| Formula | Case | Method | Remark | Infrared intensity per cell for polarization perpendicular to the surface [km/mol] |
|---|---|---|---|---|
| bare α-quartz SiO$_2$(0001) with a siloxane-bridged termination | band of the antisymmetric C-H stretch of CH3 bonded to Si (6 modes per cell) at the reacting site after the step SiMe3(NMe2) → SiMe3* + NMe2*, computational cell 1.4 nm² in area | r2SCAN+rVV10 | not checked against measurements; the product may have lower forms | 19 |